DFT (r2SCAN) gives YRh2Bi2 (space group Pmmn, #59) a V/N of 22.4 A^3/atom.

rVV10 gives ordered Hf0.4Zr0.6Se1.4Te0.6 (space group P1, #1) a density of states N(E) averaged over approximately EF ± 0.4 eV of 0.232 states/eV per atom.